1. the gas-phase dissociative ionization e⁻ + VO(NH2)2 → VO(NH2)⁺ + NH2 + 2 e⁻: r2SCAN-D4//ωB97X-D3(BJ) (remark: not checked against measurements) thermochemical threshold energy at 0 K 11.47 eV
2. gas-phase DEA reaction AsF5 + e⁻ → AsF4⁻ + F: CCSD(T)//ωB97X-D3(BJ) (remark: not checked against measurements) thermochemical threshold energy at 0 K 0.19 eV
3. dissociative electron ionisation of an isolated SnCl4(PH3) molecule into SnCl3(PH3)⁺, atomic chlorine and 2 outgoing electrons: PBE0-D3(BJ)//ωB97X-D3(BJ) (remark: not checked against measurements) thermochemical threshold energy at 0 K 10.34 eV
4. gas-phase dissociative electron attachment e⁻ + SiMeCl → SiCl + CH3⁻: PBE0-D3(BJ)//ωB97X-D3(BJ) (remark: not checked against measurements) thermochemical threshold energy at 0 K 3.11 eV